DFT results

We ran rev-vdW-DF2 on free-standing 2H-WS$_2$ monolayer with Fe at the S site and found that its favored charge state with the Fermi energy at the gap centre is 0.00 e.

When gaseous GaCl(NH3) (name: amminechlorogallium) is calculated with binary-encounter-Bethe (BEB) theory on Hartree-Fock orbitals with an ωB97M-V threshold (remark: not checked against measurements), the total electron-impact ionization cross section at 10 eV is 0.267 Å², the total electron-impact ionization cross section at 12 eV is 0.868 Å², the total electron-impact ionization cross section at 15 eV is 2.28 Å², the total electron-impact ionization cross section at 20 eV is 4.47 Å², the total electron-impact ionization cross section at 30 eV is 7.28 Å² and the total electron-impact ionization cross section at 50 eV is 9.43 Å².

When an anatase TiO$_2$ supercell of 8 formula units with 1 Ga and 1 V substituting for Ti (most stable ordering identified (P$\bar{4}$2m), optimized at zero stress) is calculated with r2SCAN+rVV10 (remark: not checked against measurements), the average Ti bond length is 1.942 Å, the shortest Ti bond length is 1.911 Å, the effective coordination number (ECoN) of Ti is 5.9, the maximum deviation of titanium from its ideal crystallographic position is 0.02 Å, the average Ga bond length is 1.969 Å and the shortest Ga bond length is 1.937 Å.

We ran PBEsol + Landauer transport on the Σ79 (11 1 6)[11-2] symmetric tilt grain boundary in bcc Ta (remark: the same calculation in r2SCAN missed its lab check) and found that its RA is 0.767 fΩ m², its mean electron reflection probability is 57.8 % and its Landauer conductance per unit cross-sectional area is 0.7533 ×10¹⁵ S/m².

We ran HSE06 on r2SCAN geometries on a Ga atom (bonded to 4 O at 1.80 to 1.90 Å) in a-InGaZnO (In:Ga:Zn = 5:1:3) (defect-free, melt-quenched sample 1) (remark: such values missed their lab check; a learned potential made the glass; the sign means little, as η is near 1) and found that its ⁷¹Ga quadrupole coupling constant (C_Q) is -19.1 MHz.

When the reaction EtOH → OEt* + H* (by O-H scission; EtOH = ethanol) on amorphous TiO$_2$ surface with an OH density of 4.1 nm⁻² (1.46 nm² supercell) is calculated with ωB97M-V//r2SCAN+rVV10 (remark: r2SCAN+rVV10 missed its lab check on barriers; one patch of a glass that a learned potential made; the saddle may be that of another motion), the E$_a$ from the adsorbed state is 0.67 eV and the TS energy relative to separated reactants is -0.53 eV.

When the protonolysis reaction TiF4 + (CH3)2NNH2 → Ti(CH3N(CH3)NH)F3 + HF in the gas phase is calculated with ωB97M-V//ωB97X-D3(BJ) (remark: this method missed its lab check on transition metals' reaction enthalpies), the enthalpy change from reactants to products at 298 K is 35.6 kJ/mol, the ΔG$_r$ at 1 bar and 100 °C is 41.9 kJ/mol, the ΔG$_r$ at 1 bar and 200 °C is 43.6 kJ/mol, the ΔG$_r$ at 1 bar and 300 °C is 45.1 kJ/mol and the ΔG$_r$ at 1 bar and 400 °C is 46.4 kJ/mol.

We ran HSE06-D3(BJ)//r2SCAN+rVV10 on the reaction O-H* + Ru(tmm)(CO)3 → O-Ru(CO)3(tmm·H)* (Ru(tmm)(CO)3 = tricarbonyl(trimethylenemethane)ruthenium) at a full inhibitor layer of butylphosphonic acid (bound by BuPO3H2 + OH* → PC4H10O3* + H2O; 4.5 per nm²) on hydroxylated ($\bar{1}$11) surface of monoclinic ZrO$_2$, with 4.5 bridging OH groups per nm² (1.33 nm² supercell) (remark: not checked against measurements; a structure isn't fully relaxed; from a constrained structure, not a true saddle; other bonds change too; the reference layer relaxed to a lower form) and found that its TS energy relative to separated reactants is 6.70 eV, its E$_a$ from the adsorbed state is 7.29 eV and its shift of the transition-state energy by the inhibitor, inhibited less uninhibited surface, each at its best site is 6.51 eV.

We ran a collision-limit estimate on r2SCAN-D4//PBE0-D3(BJ) on the gas-phase reaction GaHF2 → GaF2 + H (remark: not checked against measurements) and found that its maximum possible log10 k∞ at 200 °C, k∞ in s⁻¹ is -19.1, its maximum possible log10 k∞ at 300 °C, k∞ in s⁻¹ is -12.9 and its maximum possible log10 k∞ at 400 °C, k∞ in s⁻¹ is -8.5.

When an N atom (in C6H18N3Zr; bonded to 2 C and Zr, and to Zn of the surface; one of 2 alike) of the adsorbed product of the step O-H* + Zr(NMe2)4 → O-Zr(NMe2)3* + HNMe2 on hydroxylated (0001) slab of wurtzite ZnO (bridging OH: 5.6 nm⁻²) (adsorbed at a surface density of 0.92 × 10¹⁴ per cm²) is calculated with r2SCAN ΔSCF on r2SCAN+rVV10 geometries (remark: not checked against measurements; the slab has an unscreened polarization field; the product may have lower forms), the nitrogen 1s binding energy minus that of nitrogen bonded to 2 carbon atoms and one zirconium atom in gaseous Zr(NMe2)4 is -1.96 eV, the initial-state contribution to the N 1s core-level shift relative to N bonded to 2 C and Zr in gas-phase Zr(NMe2)4 is -0.89 eV and the final-state (screening) part of the N 1s shift (relative to N bonded to 2 C and Zr in gaseous Zr(NMe2)4) is -1.07 eV.

When a vacancy–N defect pair (VSc–NO) in cubic scandium oxide (Ia$\bar{3}$) (charge state +2, C1 symmetry) is calculated with HSE06 at r2SCAN's lattice, the interatomic distance d_N–O from the defect N, averaged over 2 adjacent O atoms is 1.247 Å.

We ran scalar-relativistic r2SCAN on the Hg + Pb system (two neutral atoms in free space) (lowest-energy state found, with respect to the isolated atoms) (remark: not checked against measurements) and found that its interatomic potential at 1 Å is 416.0 eV and its interatomic potential at 1.1 Å is 268.8 eV.

We ran r2SCAN+rVV10 on interstitial Pd in 2H-MoS2 (P63/mmc) and found that its Bader charge on Pd for defect charge state q = 0 is 0.20 e.

We ran PBEsol on r2SCAN geometries on interstitial W in IrO2 (P42/mnm) (remark: not checked against measurements; it pushes an atom of Ir off its site) and found that its W defect formation energy (reference: elemental bulk W) is 2.87 eV.

When cleavage of a bond to H in SiHN(C(CH$_3$)(NCH$_3$))(CH$_3$)* forming SiN(C(CH$_3$)(NCH$_3$))(CH$_3$)* and H* on ruthenium (0001) is calculated with optB88-vdW//rev-vdW-DF2 (remark: not checked against measurements), the ΔE$_{rxn}$ (species adsorbed separately) is -0.08 eV.

When an inhibitor layer of ethanol (bound by EtOH + OH* → C2H5O* + H2O) on amorphous HfO$_2$ surface with an OH density of 6.7 nm⁻² (1.19 nm² surface unit cell, packing density 0.8 molecules/nm²) is calculated with r2SCAN+rVV10 (remark: one patch of a glass that a learned potential made), the energy of the highest occupied electronic state of the slab with respect to the vacuum level is -5.70 eV and the conduction-band edge of the slab with respect to the vacuum level is -1.41 eV.

When a surface In atom (bonded to 3 O, and to O of the adsorbate; 4.2 Å below the adsorbate-free surface's top heavy atom) beside adsorbed atomic O on pristine am-InGaZnO$_4$ surface (adsorbed at a surface density of 0.86 × 10¹⁴ per cm²) is calculated with r2SCAN ΔSCF on r2SCAN+rVV10 geometries (remark: its lab check passed, but had no case like this; one small patch, and a learned potential made the glass; a bond of the surface opens), the indium 3d5/2 core-electron binding energy shift (ΔCEBE) from the same level in the substrate is 0.13 eV, the In 3d5/2 XPS shift due to initial-state effects, measured from the substrate's own peak is 0.17 eV and the In 3d5/2 final-state shift vs. the substrate line is -0.04 eV.

When the reaction C5H14NSi* + H2O → SiMe3(NMe2) + OH* at a full inhibitor layer of (dimethylamino)trimethylsilane (bound by SiMe3(NMe2) → SiC5H14N* + ½ H2; 1.8 per nm²) on clean Pt(111) (1.67 nm² surface unit cell, gas-phase pressure of 10 Pa) is calculated with transition-state theory on r2SCAN+rVV10 (remark: this method missed its lab check on layers' densities and losses; the loss may only thin the layer), the common logarithm of the net per-site reaction rate in s⁻¹ at 150 °C, competition from other reactions ignored is -11.7, the common logarithm of the net per-site reaction rate in s⁻¹ at 250 °C, competition from other reactions ignored is -8.8, the common logarithm of the net per-site reaction rate in s⁻¹ at 350 °C, competition from other reactions ignored is -7.2 and the common logarithm of the net per-site reaction rate in s⁻¹ at 450 °C, competition from other reactions ignored is -6.1.

We ran PBEsol on r2SCAN geometries on substitutional Ta on the Sc site (TaSc) in cubic scandium trialuminide (Pm$\bar{3}$m) (remark: not checked against measurements) and found that its dissolution energy of Ta with elemental bulk Ta and Sc as reference states is 1.14 eV.

We ran harmonic transition-state theory on optB88-vdW//rev-vdW-DF2 on CH$_3$C(CH)CH$_3$* → CH$_3$C(CH)CH$_2$* + H* on Cu(111) (remark: the same calculation in rev-vdW-DF2 missed its lab check on barriers) and found that its log10 of the rate constant of the forward reaction in s⁻¹ at 200 °C is 1.5, its log10 of the rate constant of the forward reaction in s⁻¹ at 300 °C is 3.4, its log10 of the rate constant of the forward reaction in s⁻¹ at 400 °C is 4.7 and its log₁₀(k_−1/s⁻¹), reverse step, per site with θ = 1 for each reacting adsorbate, T = 300 °C is 7.3.

We ran ωB97M-V//ωB97X-D3(BJ) on gaseous FeI(CO)2 (name: dicarbonyliodoiron) and found that its contribution of iron 3d atomic orbitals to the molecular orbital that loses an electron on vertical ionization is 63 %, its contribution of carbon 2p atomic orbitals to the molecular orbital that loses an electron on vertical ionization is 15 %, its contribution of oxygen 2p atomic orbitals to the molecular orbital that loses an electron on vertical ionization is 10 %, its contribution of iodine 5p atomic orbitals to the molecular orbital that loses an electron on vertical ionization is 7 % and its root-mean-square radius of the orbital emptied on vertical ionisation is 1.6 Å.

We ran r2SCAN + a Boltzmann size-effect model on half-Heusler MgAuSn (F$\bar{4}$3m) ((001) surface orientation, in-plane transport direction orthogonal to [110], no grain boundaries, purely diffuse surface scattering) (remark: not checked against measurements; its bulk resistivity comes from a calculation that missed its lab check) and found that its resistivity of a 5 nm wide square wire at 295 K is 32.7 μΩ cm, its resistivity of a 10 nm wide square wire at 295 K is 19.8 μΩ cm and its resistivity of a 20 nm wide square wire at 295 K is 13.2 μΩ cm.

We ran DFT-r2SCAN on an O atom (bonded to 2 In and 1 Ga; 2.54 Å from the defect) at an O vacancy holding two H (charge 0; as two H on metals; the missing O was bonded to 1 In and 2 Ga; nearest metals Ga at 1.9 Å, In at 2.4 Å, In at 3.1 Å, Ga at 3.3 Å and Ga at 3.4 Å) in amorphous indium gallium oxide with an atomic In:Ga ratio of 1:2 (remark: such values missed their lab check; a learned potential made the glass; includes a lasting rearrangement of the glass) and found that its oxygen-17 quadrupolar coupling C_Q is 3.74 MHz and its quadrupolar asymmetry is 0.80.

When hexagonal WAl$_5$ (P6$_3$22) is calculated with rev-vdW-DF2, the maximum phonon frequency without non-analytical term correction (NAC) is 398 cm-1, the zero-point energy is 0.045 eV atom⁻¹ and the phonon entropy at 298 K per mole of formula units is 147.9 J/(mol K).